Computed values

| compound | space group | system | theory | remark | result |
|---|---|---|---|---|---|
| rhombohedral Ba2Pt6AlP | R-3m | - | MACE-MPA-0 (machine-learned potential) | without LO-TO splitting | highest optical phonon frequency at Γ 337 1/cm |
| rhombohedral Na2YTlBr6 | R3 | Pb at the Tl position, on 1 of 4 sublattice sites | MGGAC | - | calculated widest band gap in the vicinity of the Fermi level 2.667 eV; calculated occupied-unoccupied gap 1.651 eV |
| tetragonal Ba8La | I4/mmm | (100)-oriented surface, film thickness 12.6 Å | WC | - | work function φ 0.63 eV |
| trigonal BaMgZn2Al2 | P-3m1 | neutral vacancy on the Al sublattice, 24-atom supercell, referenced to the pure elements | DFT-HSE06 | doubtful: it includes the strain energy of another functional's geometry | formation energy E_f 0.65 eV |
| LaAu2GaSi | P4/nmm | (100) surface, 6.5 Å film | DFT-r2SCAN | - | nearest-neighbor distance averaged over all atoms 2.645 Å; slab thickness d between the centres of the outermost atoms 4.865 Å; separation of the closest pair of atoms 2.420 Å |
| TiVZn4 | P4/mmm | (110) surface, 3.8 Å film | DFT-HSE06 | doubtful: it includes the strain energy of another functional's geometry | surface energy 1.30 J m⁻² |
| hexagonal perovskite NaBa3Ru2O9 | - | - | DFT (LDA) | not the ground state; doubtful: it includes the strain energy of another functional's geometry | formation enthalpy -2.32 eV per atom |
| tetragonal BaPtGe3 | I4mm | (100)-oriented surface, film thickness 6.8 Å | DFT-r2SCAN | - | nearest-neighbor distance averaged over all atoms 2.679 Å; slab thickness d between the centres of the outermost atoms 4.753 Å; separation of the closest pair of atoms 2.444 Å |
| Ta2AuAl | P4/mmm | Ge substituting for Al, 1 in 8 | DFT-PBEsol | - | D(E) averaged from about 0.4 eV below to about 0.4 eV above EF 0.538 states/eV per atom |
| γ-CuTi-type TiAg | - | Na at the Ti position, on 1 of 16 sublattice sites | r²SCAN+SOC | - | D(E) averaged from about 0.4 eV below to about 0.4 eV above EF 0.571 states/eV per atom |
| GaAlO2 | R-3m | F substituting for O, 1 in 14 | DFT-r2SCAN | - | substitution energy E_sub 0.00 eV |
| trigonal Au3Bi5Sb | P31m | neutral vacancy on the Bi sublattice (12-fold site), 27-atom supercell, referenced to the pure elements | SevenNet-l3i5 (machine-learned potential) | - | formation energy E_f 0.31 eV |
| cubic PdNi4S8 | F-43m | (001)-oriented surface, film thickness 9.4 Å | PET-OMat-S (machine-learned potential) | - | surface energy 0.33 J m⁻² |
| rhombohedral Mn3Cr5Fe3Si5 | R3m | - | DFT (LDA) | doubtful: it includes the strain energy of another functional's geometry | E_mix (ref. Mn3Fe8Si5 and Mn3Cr8Si5, both Pm-3m) -23.31 meV/atom |
| orthorhombic Cr3Ni5 | Cmmm | Au at the Ni position (site 1 of 3), on 1 of 20 sublattice sites | DFT-PBEsol | doubtful | substitution energy E_sub 0.63 eV |
| tetragonal LuFe2Si2 | I4/mmm | - | HSE12s | - | calculated bandgap energy 0.00 eV |